Relaxed structures from a DFT study of Mn on Ga's site in Ga3AlAs4 (P-43m)

They can include metastable forms and reference structures, such as a clean host or a free molecule. Learned potentials proposed many of the starting structures, and made any amorphous part.

A periodic cell (Al6As24Ga17Mn, charge +4), relaxed in HSE06:
48
Lattice="-5.6712 -5.6712 5.6712 -5.6712 5.6712 5.6712 -5.6712 0 -11.3425" pbc="T T T"
As -7.002 1.529 -7.173
Ga -8.485 -2.804 -5.691
Al -11.305 -0.013 -5.655
Al -5.611 -0.002 -5.692
Ga -8.516 2.861 -5.661
As -7.069 -1.387 -4.268
As -9.92 1.431 -4.269
As -12.757 4.243 -4.254
As -12.677 -1.484 -4.161
As -10.001 -4.116 -4.126
Ga -8.492 0.011 -2.885
Mn -11.361 -2.822 -2.83
Ga -14.19 -0.008 -2.797
Ga -2.833 -0.018 -2.828
Ga -11.342 2.838 -2.846
Ga -5.671 2.82 -2.818
As -10.003 -1.487 -1.529
As -15.62 -1.359 -1.381
As -4.236 -1.426 -1.411
As -12.763 1.434 -1.416
As -7.091 1.4 -1.42
As -9.921 4.229 -1.411
Ga -8.518 -2.852 -0.027
Al -11.371 -0.017 -0.031
Al -5.667 -0.009 -0.011
Al -0.061 0.025 0.035
Ga -8.494 2.796 0.002
As -9.923 -4.231 1.421
As -12.761 -1.383 1.422
As -7.096 -1.419 1.38
As -9.912 1.372 1.387
As -4.261 1.44 1.432
As -7.099 4.248 1.427
Ga -5.663 -2.843 2.801
Ga -8.497 -0.035 2.843
Ga -2.845 -0.028 2.772
Ga -11.3 2.817 2.823
Ga -14.173 -0.017 2.903
Ga -5.701 2.805 2.872
As -7.087 -4.216 4.249
As -4.247 -1.388 4.248
As -12.739 1.432 4.248
As -9.917 -1.411 4.273
As -7.1 1.378 4.271
Ga -8.524 -2.867 5.672
Al -11.349 -0.017 5.684
Ga -8.493 2.822 5.68
As -9.901 1.4 7.085

A periodic cell (Al6As24Ga17Mn, charge +4, net moment 2 μB), relaxed in HSE06:
48
Lattice="-5.6712 -5.6712 5.6712 -5.6712 5.6712 5.6712 -5.6712 0 -11.3425" pbc="T T T"
As -9.925 -1.398 -7.087
As -7.145 1.4 -7.062
Ga -8.477 -2.823 -5.687
Al -11.307 0 -5.661
Al -5.61 0.006 -5.678
Ga -8.534 2.848 -5.658
As -9.877 -4.261 -4.273
As -7.058 -1.388 -4.266
As -9.928 1.437 -4.243
Ga -8.473 0.016 -2.886
Mn -11.343 -2.832 -2.824
Ga -14.203 0.015 -2.79
Ga -2.831 -0.021 -2.833
Ga -11.341 2.845 -2.835
Ga -5.662 2.821 -2.834
As -9.864 -1.389 -1.396
As -4.244 -1.415 -1.411
As -12.752 1.436 -1.424
As -7.084 1.422 -1.415
As -9.918 4.249 -1.417
Ga -8.475 -2.87 0.007
Al -11.371 -0.002 -0.009
Al -5.681 -0.013 -0.009
Al -0.058 0.012 0.01
Ga -8.508 2.822 -0.012
As -9.907 -4.236 1.428
As -12.758 -1.397 1.418
As -7.083 -1.412 1.419
As -9.908 1.4 1.401
As -4.275 1.424 1.417
As -7.092 4.253 1.412
Ga -5.673 -2.854 2.832
Ga -8.504 -0.023 2.837
Ga -2.851 -0.024 2.783
Ga -11.315 2.809 2.835
Ga -5.693 2.816 2.838
Ga -14.162 -0.018 2.881
As -7.104 -4.233 4.24
As -9.93 -1.409 4.252
As -12.73 1.421 4.254
As -7.098 1.401 4.264
Ga -8.529 -2.862 5.663
Al -11.336 -0.012 5.681
Ga -8.503 2.818 5.678
As -7.138 -1.391 7.071
As -9.92 1.42 7.088
As -7.092 4.247 7.087
As -9.951 -1.384 9.939

A periodic cell (Al6As24Ga17Mn, charge +2, net moment 2 μB), relaxed in HSE06:
48
Lattice="-5.6712 -5.6712 5.6712 -5.6712 5.6712 5.6712 -5.6712 0 -11.3425" pbc="T T T"
As -7.143 1.389 -7.054
Ga -8.477 -2.792 -5.696
Al -11.31 0.012 -5.68
Al -5.618 0.006 -5.667
Ga -8.533 2.875 -5.648
As -9.879 -4.269 -4.278
As -7.068 -1.409 -4.262
As -9.927 1.421 -4.248
Ga -8.471 0.024 -2.876
Mn -11.346 -2.832 -2.826
Ga -14.204 0.022 -2.797
Ga -2.832 -0.019 -2.837
Ga -11.342 2.847 -2.835
Ga -5.661 2.831 -2.826
As -9.873 -1.396 -1.387
As -4.248 -1.416 -1.413
As -12.755 1.423 -1.417
As -7.086 1.417 -1.418
As -9.919 4.243 -1.412
Ga -8.471 -2.88 0.026
Al -11.371 0.011 0.011
Al -5.674 -0.009 -0.009
Al -0.051 0.008 -0.002
Ga -8.497 2.826 0.003
As -9.915 -4.25 1.433
As -12.756 -1.416 1.426
As -7.086 -1.407 1.417
As -9.914 1.407 1.409
As -4.275 1.419 1.416
As -7.085 4.252 1.415
Ga -5.673 -2.843 2.821
Ga -8.504 -0.005 2.834
Ga -2.851 -0.014 2.787
Ga -11.321 2.833 2.833
Ga -5.686 2.834 2.838
Ga -14.161 -0.011 2.884
As -7.092 -4.248 4.238
As -4.26 -1.418 4.249
As -9.922 -1.406 4.251
As -12.732 1.419 4.254
As -7.09 1.405 4.26
As -4.27 4.266 4.266
Ga -8.537 -2.878 5.641
Al -11.337 -0.01 5.679
Ga -8.509 2.823 5.665
As -7.134 -1.399 7.059
As -9.922 1.413 7.084
As -7.093 4.244 7.084

A periodic cell (Al6As24Ga17Mn, charge -2, net moment 4 μB), relaxed in HSE06:
48
Lattice="-5.6712 -5.6712 5.6712 -5.6712 5.6712 5.6712 -5.6712 0 -11.3425" pbc="T T T"
As -7.076 -1.409 -9.921
Ga -8.509 -0.009 -8.472
As -9.928 -1.436 -7.063
As -7.1 1.373 -7.054
Ga -8.501 -2.893 -5.666
Al -5.693 -0.015 -5.651
Ga -8.51 2.777 -5.676
As -9.916 -4.292 -4.281
As -4.243 1.406 -4.263
As -7.093 -1.444 -4.24
As -9.936 1.402 -4.242
Mn -11.345 -2.825 -2.83
Ga -5.68 -2.834 -2.812
Ga -8.494 0.004 -2.807
Ga -2.834 -0.008 -2.836
Ga -11.342 2.815 -2.835
As -7.104 -4.263 -1.41
As -9.891 -1.383 -1.376
As -4.259 -1.4 -1.404
As -12.748 1.401 -1.425
As -7.065 1.444 -1.415
As -9.933 4.264 -1.423
Ga -8.499 -2.802 0.007
Al -16.987 -0.014 -0.017
Al -11.311 0.01 0.01
Al -5.667 0.009 0.009
Ga -8.515 2.855 -0.007
As -12.752 -1.434 1.389
As -7.068 -1.402 1.438
As -9.922 1.436 1.435
As -4.233 1.41 1.409
As -7.083 4.268 1.408
Ga -11.333 -2.823 2.807
Ga -14.172 -0.007 2.797
Ga -8.506 0 2.837
Ga -5.656 2.839 2.812
Ga -5.676 -2.826 2.862
As -9.945 -1.402 4.239
As -7.084 1.438 4.234
As -4.241 4.23 4.242
As -7.092 -4.267 4.262
Ga -8.507 -2.804 5.661
Al -11.346 0.008 5.665
Al -5.696 0.011 5.659
Ga -8.494 2.855 5.674
As -7.113 -1.384 7.044
As -9.942 1.444 7.084
Ga -8.513 0.004 8.474

A periodic cell (Al6As24Ga17Mn, charge -3, net moment 3 μB), relaxed in HSE06:
48
Lattice="-5.6712 -5.6712 5.6712 -5.6712 5.6712 5.6712 -5.6712 0 -11.3425" pbc="T T T"
As -7.08 -1.405 -9.923
Ga -8.507 -0.014 -8.466
As -9.936 -1.431 -7.062
As -7.113 1.387 -7.047
Ga -8.489 -2.878 -5.679
Al -5.699 -0.014 -5.66
Ga -8.519 2.798 -5.666
As -9.906 -4.272 -4.288
As -4.249 1.409 -4.268
As -7.089 -1.44 -4.241
As -9.938 1.397 -4.235
Mn -11.347 -2.841 -2.825
Ga -5.675 -2.838 -2.811
Ga -8.499 -0.01 -2.806
Ga -2.835 0.008 -2.837
Ga -11.339 2.826 -2.835
As -9.89 -1.4 -1.38
As -4.258 -1.397 -1.405
As -12.739 1.394 -1.437
As -7.067 1.443 -1.417
As -9.93 4.27 -1.419
Ga -8.49 -2.813 0.009
Al -16.982 -0.011 -0.005
Al -11.309 0 -0.008
Al -5.668 0.021 0.009
Ga -8.51 2.85 -0.007
As -12.743 -1.427 1.389
As -7.066 -1.401 1.436
As -9.928 1.436 1.427
As -4.236 1.408 1.417
As -7.083 4.271 1.407
Ga -11.33 -2.829 2.813
Ga -14.177 -0.01 2.788
Ga -8.504 0.016 2.836
Ga -5.663 2.834 2.813
Ga -5.678 -2.832 2.858
As -9.944 -1.4 4.24
As -7.079 1.436 4.247
As -4.25 4.235 4.244
As -7.09 -4.265 4.266
As -12.774 1.405 4.254
Ga -8.515 -2.813 5.658
Al -11.345 0.019 5.665
Al -5.693 -0.001 5.678
Ga -8.5 2.851 5.674
As -7.113 -1.401 7.049
As -9.941 1.44 7.087
Ga -8.507 -0.009 8.472

A periodic cell (Al6As24Ga17Mn, charge +4, net moment 4 μB), relaxed in HSE06:
48
Lattice="-5.6712 -5.6712 5.6712 -5.6712 5.6712 5.6712 -5.6712 0 -11.3425" pbc="T T T"
As -7.142 1.402 -7.067
Ga -8.473 -2.812 -5.697
Al -11.3 0.004 -5.669
Al -5.624 0.008 -5.681
Ga -8.533 2.862 -5.652
As -9.885 -4.247 -4.266
As -7.068 -1.4 -4.269
As -9.927 1.435 -4.247
Ga -8.476 0.017 -2.892
Mn -11.349 -2.825 -2.823
Ga -14.191 0.012 -2.791
Ga -2.826 -0.014 -2.843
Ga -11.342 2.843 -2.837
As -15.613 -1.389 -1.397
As -9.872 -1.4 -1.397
As -4.257 -1.423 -1.406
As -12.749 1.43 -1.421
As -7.091 1.418 -1.416
As -9.92 4.258 -1.418
Ga -8.473 -2.877 0.012
Al -11.368 0 -0.006
Al -5.678 -0.01 -0.014
Al -0.043 0.014 0.012
Ga -8.504 2.825 -0.023
As -9.922 -4.248 1.431
As -12.76 -1.406 1.422
As -7.092 -1.416 1.426
As -1.425 -1.414 1.419
As -9.917 1.404 1.412
As -4.281 1.418 1.419
As -7.1 4.244 1.427
Ga -5.663 -2.853 2.825
Ga -11.335 -2.841 2.831
Ga -8.49 -0.012 2.832
Ga -2.854 -0.017 2.791
Ga -11.324 2.82 2.82
Ga -5.67 2.829 2.845
Ga -14.163 -0.011 2.871
As -7.107 -4.245 4.248
As -9.931 -1.412 4.257
As -4.256 -1.414 4.256
As -12.738 1.416 4.265
As -7.097 1.406 4.268
Ga -8.527 -2.874 5.656
Al -11.329 -0.012 5.676
Ga -8.491 2.823 5.673
As -7.129 -1.4 7.066
As -9.92 1.414 7.097

A periodic cell (Al6As24Ga17Mn, charge +1, net moment 3 μB), relaxed in DD-RSH-CAM:
48
Lattice="-5.6712 -5.6712 5.6712 -5.6712 5.6712 5.6712 -5.6712 0 -11.3425" pbc="T T T"
As -7.08 -1.393 -9.918
As -9.928 -1.432 -7.081
As -7.173 1.409 -7.017
Al -11.342 -5.651 -5.663
Ga -8.458 -2.843 -5.707
Al -11.313 -0.002 -5.674
Al -5.651 0.017 -5.679
Ga -8.554 2.845 -5.636
As -9.848 -4.255 -4.31
As -7.064 -1.417 -4.275
As -9.947 1.415 -4.232
As -4.241 1.403 -4.248
Ga -8.475 0.006 -2.873
Mn -11.337 -2.86 -2.835
Ga -2.827 -0.021 -2.833
Ga -11.341 2.856 -2.834
As -4.254 -1.42 -1.41
As -12.734 1.415 -1.442
As -7.081 1.417 -1.423
As -9.921 4.279 -1.43
As -9.847 -1.352 -1.339
Ga -8.472 -2.881 0.018
Al -11.37 0.007 0.011
Al -5.68 -0.011 -0.01
Ga -8.511 2.84 -0.017
As -12.748 -1.434 1.416
As -7.087 -1.407 1.42
As -9.923 1.418 1.407
As -4.281 1.396 1.411
As -7.08 4.246 1.41
Ga -11.326 -2.847 2.828
Ga -5.681 -2.839 2.839
Ga -14.155 0.002 2.821
Ga -8.51 0.002 2.835
Ga -2.85 0 2.834
Ga -11.336 2.838 2.839
Ga -5.674 2.829 2.834
As -7.087 -4.261 4.253
As -9.928 -1.411 4.253
As -12.733 1.399 4.256
As -7.086 1.408 4.268
As -4.28 4.255 4.267
Ga -8.537 -2.879 5.653
Al -11.334 -0.006 5.681
Ga -8.497 2.842 5.684
As -7.174 -1.36 7.03
As -9.931 1.425 7.091
Ga -8.541 0.014 8.536

A periodic cell (Al6As24Ga17Mn, net moment 4 μB), relaxed in DD-RSH-CAM:
48
Lattice="-5.6712 -5.6712 5.6712 -5.6712 5.6712 5.6712 -5.6712 0 -11.3425" pbc="T T T"
As -7.074 -1.387 -9.924
As -9.909 -1.413 -7.075
As -7.165 1.423 -7.002
Ga -8.438 -2.849 -5.725
Al -5.662 0.021 -5.665
Ga -8.575 2.836 -5.618
As -9.851 -4.245 -4.326
As -7.071 -1.417 -4.264
As -9.965 1.381 -4.228
As -4.242 1.411 -4.247
Ga -5.686 2.827 -2.854
Mn -11.341 -2.84 -2.833
Ga -8.503 -0.025 -2.834
Ga -2.83 -0.012 -2.835
Ga -11.34 2.85 -2.836
As -4.245 -1.418 -1.402
As -12.715 1.382 -1.447
As -7.087 1.408 -1.418
As -9.929 4.283 -1.424
As -9.86 -1.423 -1.328
Al -11.329 -0.013 0.013
Al -5.669 -0.001 -0.002
Ga -8.515 2.84 -0.018
Ga -8.452 -2.838 0.055
As -12.768 -1.418 1.412
As -7.051 -1.404 1.443
As -9.921 1.421 1.417
As -4.264 1.418 1.398
As -7.09 4.25 1.404
Ga -14.166 0.023 2.829
Ga -8.507 0 2.836
Ga -2.84 0.022 2.833
Ga -11.331 2.839 2.844
Ga -5.678 2.834 2.827
Ga -5.651 -2.837 2.853
As -9.963 -1.406 4.229
As -7.089 -4.257 4.25
As -12.745 1.419 4.268
As -7.089 1.418 4.254
As -4.271 4.256 4.255
Ga -8.554 -2.835 5.614
Al -5.663 -5.647 5.664
Al -11.342 0.003 5.674
Al -5.688 -0.019 5.664
Ga -8.493 2.84 5.687
As -7.159 -1.426 7.015
As -9.927 1.415 7.09
Ga -8.511 -0.018 8.496

A periodic cell (Al6As24Ga17Mn, charge -1, net moment 5 μB), relaxed in DD-RSH-CAM:
48
Lattice="-5.6712 -5.6712 5.6712 -5.6712 5.6712 5.6712 -5.6712 0 -11.3425" pbc="T T T"
As -7.08 -1.406 -9.93
Ga -8.515 -0.024 -8.473
As -9.942 -1.431 -7.062
As -7.121 1.354 -7.04
Ga -8.497 -2.874 -5.673
Al -5.702 -0.023 -5.652
Ga -8.513 2.796 -5.671
As -9.889 -4.314 -4.3
As -4.248 1.402 -4.27
As -7.095 -1.437 -4.232
As -9.94 1.407 -4.245
Mn -11.341 -2.829 -2.833
Ga -5.681 -2.832 -2.805
Ga -8.497 0.011 -2.811
Ga -2.834 0 -2.836
Ga -11.341 2.835 -2.835
As -7.103 -4.264 -1.409
As -9.879 -1.36 -1.361
As -4.255 -1.407 -1.401
As -12.74 1.406 -1.425
As -7.06 1.436 -1.415
As -9.93 4.266 -1.412
Ga -8.498 -2.807 0.011
Al -16.98 -0.021 -0.017
Al -11.313 0.016 0.011
Al -5.667 0.011 0.009
Ga -8.51 2.839 -0.007
As -12.739 -1.432 1.391
As -7.069 -1.406 1.435
As -9.931 1.443 1.438
As -4.235 1.407 1.409
As -7.084 4.264 1.402
Ga -11.328 -2.835 2.812
Ga -14.166 -0.023 2.801
Ga -8.504 0.013 2.836
Ga -5.657 2.839 2.806
Ga -5.68 -2.835 2.86
As -9.94 -1.405 4.238
As -7.077 1.443 4.233
As -4.243 4.236 4.233
As -7.09 -4.27 4.27
Ga -8.511 -2.808 5.659
Al -11.344 0.011 5.663
Al -5.697 0.016 5.662
Ga -8.499 2.839 5.677
As -7.129 -1.362 7.032
As -9.949 1.435 7.086
Ga -8.512 0.01 8.48

A periodic cell (Al6As24Ga17Mn, charge +4), relaxed in DD-RSH-CAM:
48
Lattice="-5.6712 -5.6712 5.6712 -5.6712 5.6712 5.6712 -5.6712 0 -11.3425" pbc="T T T"
Ga -8.445 0.022 -8.513
As -9.902 -1.38 -7.109
As -7.015 1.502 -7.092
Ga -8.475 -2.831 -5.697
Al -11.301 -0.014 -5.661
Al -5.647 -0.005 -5.669
Ga -8.518 2.835 -5.647
As -7.081 -1.395 -4.258
As -12.745 4.248 -4.265
As -9.993 -4.165 -4.246
As -12.739 -1.445 -4.248
As -9.917 1.415 -4.243
Mn -11.337 -2.806 -2.829
Ga -14.156 -0.018 -2.85
Ga -8.516 -0.025 -2.826
Ga -2.838 -0.034 -2.834
Ga -11.33 2.833 -2.838
Ga -5.696 2.811 -2.846
As -7.09 -4.248 -1.422
As -9.938 -1.429 -1.402
As -4.251 -1.425 -1.407
As -12.764 1.416 -1.426
As -7.083 1.401 -1.405
As -9.936 4.26 -1.41
Ga -8.507 -2.836 0.004
Al -11.374 -0.011 -0.002
Al -5.657 -0.005 0.003
Al -0.012 0.004 -0.002
Ga -8.508 2.812 -0.015
As -9.921 -4.243 1.425
As -12.781 -1.367 1.443
As -7.063 -1.424 1.422
As -9.917 1.408 1.414
As -4.25 1.413 1.429
As -7.093 4.248 1.411
Ga -5.647 -2.862 2.835
Ga -14.231 0.031 2.84
Ga -8.509 -0.031 2.825
Ga -11.344 2.824 2.832
Ga -5.665 2.831 2.837
As -7.095 -4.245 4.246
As -9.956 -1.421 4.255
As -7.091 1.387 4.26
Ga -8.501 -2.83 5.659
Al -11.365 -0.008 5.662
Ga -8.508 2.81 5.674
As -9.928 1.393 7.077
As -9.932 -1.4 9.933

A periodic cell (Al6As24Ga17Mn, charge +4, net moment 2 μB), relaxed in DD-RSH-CAM:
48
Lattice="-5.6712 -5.6712 5.6712 -5.6712 5.6712 5.6712 -5.6712 0 -11.3425" pbc="T T T"
As -7.151 1.377 -7.03
Ga -8.466 -2.818 -5.699
Al -11.292 0.013 -5.686
Al -5.621 -0.003 -5.665
Ga -8.537 2.85 -5.65
As -9.862 -4.288 -4.311
As -7.058 -1.4 -4.257
As -9.932 1.426 -4.24
Ga -8.467 0.015 -2.88
Ga -5.672 2.818 -2.852
Mn -11.339 -2.805 -2.831
Ga -14.207 0.013 -2.8
Ga -2.836 -0.027 -2.836
Ga -11.341 2.837 -2.834
As -4.24 -1.418 -1.401
As -12.75 1.424 -1.43
As -7.077 1.423 -1.406
As -9.928 4.255 -1.41
As -9.835 -1.342 -1.331
Ga -8.464 -2.865 0.033
Al -11.381 0.016 0.011
Al -5.666 -0.017 -0.011
Al -0.05 -0.002 -0.006
Ga -8.514 2.812 -0.012
As -9.912 -4.244 1.427
As -12.762 -1.396 1.421
As -7.064 -1.397 1.428
As -9.919 1.411 1.42
As -4.266 1.416 1.404
As -7.106 4.247 1.412
Ga -5.665 -2.859 2.844
Ga -8.505 -0.023 2.829
Ga -2.834 -0.018 2.787
Ga -11.332 2.808 2.85
Ga -5.671 2.813 2.823
Ga -14.171 -0.016 2.882
As -7.103 -4.243 4.246
As -9.952 -1.398 4.249
As -4.249 -1.398 4.248
As -12.744 1.415 4.275
As -7.094 1.405 4.255
As -4.279 4.274 4.262
Ga -8.541 -2.863 5.634
Al -11.344 -0.02 5.688
Ga -8.498 2.808 5.676
As -7.168 -1.347 7.006
As -9.935 1.423 7.081
As -7.082 4.25 7.082

A periodic cell (Al6As24Ga17Mn, charge +2, net moment 2 μB), relaxed in DD-RSH-CAM:
48
Lattice="-5.6712 -5.6712 5.6712 -5.6712 5.6712 5.6712 -5.6712 0 -11.3425" pbc="T T T"
As -7.169 1.348 -7.015
Ga -8.473 -2.8 -5.697
Al -11.312 0.017 -5.685
Al -5.62 -0.003 -5.657
Ga -8.538 2.867 -5.645
As -9.853 -4.31 -4.318
As -7.066 -1.414 -4.257
As -9.935 1.417 -4.245
As -4.247 1.418 -4.241
Ga -8.47 0.023 -2.87
Mn -11.345 -2.834 -2.826
Ga -14.205 0.022 -2.805
Ga -2.832 -0.017 -2.837
Ga -11.343 2.847 -2.834
As -4.25 -1.407 -1.406
As -12.748 1.418 -1.419
As -7.078 1.419 -1.415
As -9.924 4.248 -1.41
As -9.847 -1.361 -1.347
Ga -8.469 -2.875 0.03
Al -11.368 0.016 0.017
Al -5.674 -0.005 -0.007
Al -0.047 -0.001 -0.012
Ga -8.498 2.828 0
As -12.751 -1.419 1.42
As -7.08 -1.4 1.419
As -9.918 1.413 1.411
As -4.274 1.417 1.412
As -7.083 4.26 1.408
Ga -11.33 -2.84 2.842
Ga -5.676 -2.843 2.823
Ga -8.503 -0.001 2.834
Ga -2.854 -0.018 2.79
Ga -11.321 2.833 2.844
Ga -5.687 2.835 2.828
Ga -14.159 -0.016 2.879
As -7.089 -4.252 4.241
As -9.929 -1.399 4.248
As -4.265 -1.42 4.254
As -12.734 1.416 4.258
As -7.086 1.411 4.26
As -4.271 4.261 4.261
Ga -8.537 -2.873 5.637
Al -11.338 -0.007 5.677
Ga -8.508 2.825 5.668
As -7.16 -1.365 7.02
As -9.931 1.416 7.081
As -7.087 4.248 7.082

A periodic cell (Al6As24Ga17Mn, charge -2, net moment 4 μB), relaxed in DD-RSH-CAM:
48
Lattice="-5.6712 -5.6712 5.6712 -5.6712 5.6712 5.6712 -5.6712 0 -11.3425" pbc="T T T"
As -7.074 -1.405 -9.925
Ga -8.515 -0.014 -8.476
As -9.931 -1.434 -7.058
As -7.113 1.351 -7.035
Ga -8.496 -2.894 -5.672
Ga -8.516 2.776 -5.67
Al -5.691 -0.021 -5.642
As -9.902 -4.314 -4.3
As -4.243 1.404 -4.264
As -7.095 -1.443 -4.238
As -9.943 1.398 -4.242
Mn -11.344 -2.828 -2.83
Ga -5.68 -2.832 -2.809
Ga -8.489 0.011 -2.806
Ga -2.835 -0.012 -2.836
Ga -11.342 2.818 -2.834
As -7.101 -4.264 -1.405
As -9.879 -1.362 -1.357
As -4.26 -1.4 -1.402
As -12.741 1.397 -1.424
As -7.058 1.442 -1.409
As -9.936 4.268 -1.419
Ga -8.494 -2.801 0.013
Al -11.309 0.02 0.02
Al -5.666 0.005 0.009
Ga -8.513 2.855 -0.009
As -12.749 -1.432 1.384
As -7.063 -1.4 1.438
As -9.92 1.442 1.438
As -4.236 1.408 1.405
As -7.082 4.268 1.406
Ga -11.334 -2.825 2.806
Ga -14.166 -0.013 2.801
Ga -8.506 -0.003 2.837
Ga -5.655 2.84 2.81
Ga -5.675 -2.828 2.863
As -9.951 -1.4 4.239
As -7.086 1.442 4.231
As -4.239 4.231 4.24
As -7.092 -4.269 4.263
Al -5.698 0.021 5.65
Ga -8.512 -2.803 5.655
Al -11.347 0.004 5.666
Ga -8.495 2.855 5.675
As -7.125 -1.363 7.026
As -9.948 1.441 7.078
Ga -8.518 0.011 8.473
Al -11.317 -0.02 11.316

A periodic cell (Al6As24Ga17Mn, charge -3, net moment 3 μB), relaxed in DD-RSH-CAM:
48
Lattice="-5.6712 -5.6712 5.6712 -5.6712 5.6712 5.6712 -5.6712 0 -11.3425" pbc="T T T"
As -7.078 -1.403 -9.927
Ga -8.514 -0.022 -8.47
As -9.941 -1.43 -7.058
As -7.125 1.364 -7.03
Ga -8.485 -2.876 -5.685
Al -5.698 -0.023 -5.652
Ga -8.524 2.798 -5.661
As -9.892 -4.296 -4.307
As -4.252 1.405 -4.27
As -7.088 -1.442 -4.237
As -9.945 1.395 -4.236
Mn -11.346 -2.837 -2.827
Ga -5.673 -2.839 -2.807
Ga -8.493 -0.001 -2.808
Ga -2.835 0.007 -2.837
Ga -11.34 2.832 -2.835
As -9.875 -1.376 -1.359
As -4.258 -1.396 -1.403
As -12.734 1.394 -1.434
As -7.06 1.439 -1.412
As -9.932 4.271 -1.414
Ga -8.485 -2.813 0.018
Al -16.984 -0.02 -0.014
Al -11.308 0.011 0.004
Al -5.664 0.018 0.01
Ga -8.507 2.849 -0.008
As -12.739 -1.427 1.386
As -7.06 -1.398 1.435
As -9.925 1.44 1.43
As -4.236 1.408 1.414
As -7.082 4.272 1.405
Ga -11.33 -2.831 2.813
Ga -14.171 -0.019 2.792
Ga -8.505 0.013 2.836
Ga -5.664 2.834 2.81
Ga -5.677 -2.834 2.858
As -9.951 -1.397 4.241
As -7.083 1.439 4.244
As -4.249 4.234 4.24
As -7.087 -4.269 4.269
As -12.774 1.404 4.257
Ga -8.521 -2.814 5.649
Al -11.348 0.017 5.665
Al -5.696 0.01 5.666
Ga -8.502 2.849 5.675
As -7.129 -1.378 7.028
As -9.947 1.436 7.082
Ga -8.513 0 8.474

A periodic cell (Al6As24Ga17Mn, charge +4, net moment 4 μB), relaxed in DD-RSH-CAM with forces of up to 0.14 eV/Å left:
48
Lattice="-5.6712 -5.6712 5.6712 -5.6712 5.6712 5.6712 -5.6712 0 -11.3425" pbc="T T T"
As -7.166 1.365 -7.03
Ga -8.468 -2.815 -5.699
Al -11.301 0.008 -5.675
Al -5.625 0.002 -5.673
Ga -8.537 2.856 -5.65
As -9.859 -4.285 -4.306
As -7.064 -1.403 -4.265
As -9.934 1.429 -4.244
As -4.253 1.42 -4.241
Ga -8.473 0.016 -2.885
Mn -11.347 -2.821 -2.824
Ga -14.193 0.014 -2.799
Ga -2.827 -0.015 -2.844
Ga -11.342 2.84 -2.836
As -9.841 -1.361 -1.352
As -4.258 -1.416 -1.401
As -12.744 1.424 -1.423
As -7.083 1.419 -1.412
As -9.925 4.262 -1.415
Ga -8.469 -2.875 0.019
Al -11.366 0.009 0
Al -5.676 -0.01 -0.012
Al -0.042 0.005 0.003
Ga -8.505 2.826 -0.024
As -12.753 -1.407 1.416
As -7.083 -1.406 1.429
As -1.419 -1.411 1.417
As -9.919 1.412 1.416
As -4.282 1.414 1.415
As -7.097 4.249 1.423
Ga -5.667 -2.853 2.829
Ga -11.334 -2.843 2.827
Ga -8.493 -0.009 2.831
Ga -2.854 -0.021 2.794
Ga -11.326 2.821 2.827
Ga -5.669 2.827 2.837
Ga -14.161 -0.016 2.866
As -7.102 -4.25 4.251
As -9.94 -1.405 4.256
As -4.262 -1.416 4.258
As -12.738 1.413 4.268
As -7.095 1.409 4.269
Ga -8.532 -2.874 5.648
Al -11.331 -0.011 5.675
Ga -8.491 2.823 5.676
As -7.161 -1.364 7.023
As -9.931 1.417 7.091
As -9.944 -1.393 9.942
